DFT results

hexagonal Ti(10-10) on a cubic NbC(100) substrate
functional: r²SCAN+rVV10
work of separation: 3.63 J/m^2
d_min (film–substrate): 2.08 angstrom
ΔΦ (Ti relative to NbC): 0.28 eV

I41md NbP(101) on F-43m GaSb(110)
functional: r²SCAN+rVV10
remark: this method failed a lab check: work of separation
work of separation: 1.65 J/m^2

perovskite GdScO3(110) on a hexagonal WSe2(0001) substrate
functional: r²SCAN+rVV10
work of separation: 0.40 J/m^2
d_min (film–substrate): 3.09 angstrom
interfacial dipole: -0.21 eV

interface between Ir(111) and Ti-ended aluminium diboride-type TiB2(0001)
functional: r²SCAN+rVV10
work of separation: 6.49 J/m^2
work of adhesion (capped at twice the metal surface energy): 5.81 J/m^2
contact angle θ: 0 °
interfacial spacing d: 2.23 angstrom

film of a-Ca0.9Hf0.1O1.1 on 4H-SiC
functional: r²SCAN with hybrid band edges
remark: a learned potential made the glass
valence-band edge of 4H-SiC above that of Ca0.9Hf0.1O1.1: 2.757 eV

amorphous Sc0.5Zr0.5O1.5N0.17 on GaN
functional: r²SCAN with hybrid band edges
remark: a learned potential made the glass; this method failed a lab check: barrier for electrons
conduction-band edge of Sc0.5Zr0.5O1.5N0.17 above that of GaN: 1.082 eV

tetragonal TeO2(101) on a hexagonal Ti(10-10) substrate, which rearranged
functional: r²SCAN+rVV10
remark: this method missed its lab check
ion-clamped dielectric constant of the film perpendicular to its plane: 5.25

cubic GaN(110) on a trigonal SrMg2Bi2(10-11) substrate
functional: r²SCAN+rVV10
work of separation: 1.37 J/m^2
d_min (film–substrate): 2.04 angstrom
interfacial dipole: 1.07 eV

Fm-3m CaSe(100) on Fd-3m ZnAl2O4(100)
functional: r²SCAN+rVV10
d_min (film–substrate): 2.16 angstrom
interfacial dipole: -1.68 eV

single-layer GaSe/WSi2(110) interface
functional: r²SCAN+rVV10 with HSE06 band edges
remark: this method failed a lab check: a barrier's change between two contacts, against spectra
n-type Schottky barrier: 0.68 eV
p-type Schottky barrier: 2.308 eV

Fm-3m ScAs(100) on P4mm BaTiO3(100)
functional: r²SCAN+rVV10
d_min (film–substrate): 2.34 angstrom
interfacial dipole: -0.06 eV

tetragonal TiAlN2(001) [rock salt (100)] on a tetragonal TiAl(110) substrate
functional: r²SCAN+rVV10
work of separation: 3.74 J/m^2
d_min (film–substrate): 2.28 angstrom
ΔΦ (TiAlN2 relative to TiAl): -2.21 eV

Pm-3n Nb3Au(100) on Fd-3m C(100)
functional: r²SCAN+rVV10 with HSE06 band edges
remark: this method failed a lab check: a barrier's change between two metals on one substrate
n-type Schottky barrier: 3.70 eV
p-type Schottky barrier: 1.61 eV

bcc Mo(111) on a rhombohedral YOF(0001) substrate
functional: r²SCAN+rVV10
remark: this method failed a lab check: work of separation
work of separation: 0.63 J/m^2

Al0.5625Ga0.4375As0.25Sb0.75/In0.0625Al0.9375As0.375Sb0.625 interface on a (001) GaSb substrate
functional: HSE06 + SOC
conduction-band edge of In0.0625Al0.9375As0.375Sb0.625 above that of Al0.5625Ga0.4375As0.25Sb0.75: -0.049 eV
valence-band edge of Al0.5625Ga0.4375As0.25Sb0.75 above that of In0.0625Al0.9375As0.375Sb0.625: 0.252 eV
calculated E_g(Al0.5625Ga0.4375As0.25Sb0.75): 1.169 eV
calculated E_g(In0.0625Al0.9375As0.375Sb0.625): 1.371 eV

GaP0.3125As0.6875/AlP0.3125As0.6875 interface on a (001) AlP0.3125As0.6875 substrate
functional: HSE06 + SOC
conduction-band edge of AlP0.3125As0.6875 above that of GaP0.3125As0.6875: -0.267 eV
valence-band edge of GaP0.3125As0.6875 above that of AlP0.3125As0.6875: 0.603 eV
calculated E_g(GaP0.3125As0.6875): 1.673 eV
calculated E_g(AlP0.3125As0.6875): 2.008 eV

hexagonal MoS2(0001) on an orthorhombic BaTiO3(100) substrate
functional: r²SCAN+rVV10
work of separation: 0.53 J/m^2
d_min (film–substrate): 2.81 angstrom
interfacial dipole: -0.27 eV

Fm-3m Al(111) on R-3 NiTiO3(0001)
functional: r²SCAN+rVV10 with HSE06 band edges
remark: this method failed a lab check: a barrier's change between two metals on one substrate
n-type Schottky barrier: 0.96 eV
p-type Schottky barrier: 3.21 eV

largely disordered Zr3Rh on amorphous Al2O3 with 4.5 O/nm² between them
functional: r2SCAN meta-GGA
remark: a learned potential made the glass; this method failed its lab check
effective metal work function: 3.402 eV

F-43m SiGe(110) on Pca21 Bi2MoO6(100)
functional: r²SCAN+rVV10
work of separation: 1.71 J/m^2
d_min (film–substrate): 1.65 angstrom
interfacial dipole: -0.02 eV

hexagonal C(0001) on a monoclinic SrGa4O7(110) substrate
functional: r²SCAN+rVV10
d_min (film–substrate): 2.85 angstrom
interfacial dipole: -0.30 eV

NbC on InGaAs2(110)
functional: r²SCAN with HSE06 band edges
remark: this method failed a lab check: a barrier's change between two contacts on one III–V crystal; this method failed a lab check: a barrier's change between two nitrides or other such compounds on Si or Ge
n-type Schottky barrier: -0.25 eV
p-type Schottky barrier: 0.77 eV

ZnS(001) contacted by Mo3Si
functional: r2SCAN meta-GGA
specific interface energy γ_i: 1.91 J/m^2

interface between Co(0001) and monazite-type LaPO4(001)
functional: r²SCAN+rVV10 with HSE06 band edges
n-type Schottky barrier: 3.18 eV